compound & space group & theory & result \\
\hline
BaLa$_2$TiO$_5$ & No. 71 & r2SCAN+U & d$_{NN}$(Ti–O) 2.01 angstrom; d$_{NN}$(La–O) 2.43 angstrom; d$_{NN}$(Ba–O) 3.00 angstrom \\
NiMn$_4$O$_8$ & No. 12 & r2SCAN+U & d$_{NN}$(Mn–O) 1.86 angstrom; d$_{NN}$(Ni–O) 2.07 angstrom \\
Sc$_6$BiSb$_2$As$_3$ & No. 12 & r2SCAN & d$_{NN}$(Sc–As) 2.74 angstrom; d$_{NN}$(Sc–Sb) 2.92 angstrom; d$_{NN}$(Sc–Bi) 2.96 angstrom \\
BaEuMgTe3 & Cmcm & r2SCAN+rVV10 & d$_{NN}$(Mg–Te) 2.76 angstrom; d$_{NN}$(Eu–Te) 3.24 angstrom; d$_{NN}$(Ba–Te) 3.52 angstrom \\
Zr2Ta3Ir & P63/mmc & r2SCAN & d$_{NN}$(Ta–Ir) 2.70 angstrom; d$_{NN}$(Zr–Ta) 3.11 angstrom \\
Mn$_3$Al$_4$Si$_2$ & No. 5 & r2SCAN & d$_{NN}$(Mn–Si) 2.43 angstrom; d$_{NN}$(Mn–Al) 2.48 angstrom; Al–Al nearest-neighbor distance 2.54 angstrom \\
BaAu$_4$Ga$_4$ & No. 137 & r2SCAN & d$_{NN}$(Au–Ga) 2.60 angstrom; d$_{NN}$(Ba–Au) 3.46 angstrom \\
Zr$_3$Bi$_2$Sb & No. 63 & r2SCAN+rVV10 & d$_{NN}$(Zr–Bi) 2.90 angstrom; d$_{NN}$(Zr–Sb) 2.95 angstrom \\
V12CuGa3 & Pmmm & r2SCAN & V–V nearest-neighbor distance 2.32 angstrom; d$_{NN}$(V–Cu) 2.65 angstrom; d$_{NN}$(V–Ga) 2.66 angstrom \\
Nb$_2$NiSe$_4$S$_2$ & No. 12 & r2SCAN+rVV10 & d$_{NN}$(Ni–S) 2.18 angstrom; d$_{NN}$(Ni–Se) 2.32 angstrom; d$_{NN}$(Nb–S) 2.47 angstrom; d$_{NN}$(Nb–Se) 2.62 angstrom \\
NiGa & P6/mmm & r2SCAN & d$_{NN}$(Ni–Ga) 2.44 angstrom \\
YNi5Ga7 & Imm2 & r2SCAN & d$_{NN}$(Ni–Ga) 2.41 angstrom; Ga–Ga nearest-neighbor distance 2.56 angstrom; d$_{NN}$(Y–Ga) 2.83 angstrom \\
CsTlAg$_2$Cl$_4$ & No. 23 & r2SCAN+rVV10 & d$_{NN}$(Ag–Cl) 2.39 angstrom; d$_{NN}$(Tl–Cl) 3.18 angstrom; d$_{NN}$(Cs–Cl) 3.36 angstrom \\
Sb$_2$OF$_8$ & No. 13 & r2SCAN+rVV10 & d$_{NN}$(Sb–O) 1.83 angstrom; d$_{NN}$(Sb–F) 1.84 angstrom \\
Cs$_2$Cu$_3$IrF$_{12}$ & No. 166 & r2SCAN+U & d$_{NN}$(Cu–F) 1.90 angstrom; d$_{NN}$(Ir–F) 1.95 angstrom; d$_{NN}$(Cs–F) 3.10 angstrom \\
Hf5NbMn6 & Immm & r2SCAN & d$_{NN}$(Nb–Mn) 2.57 angstrom; d$_{NN}$(Hf–Mn) 2.78 angstrom \\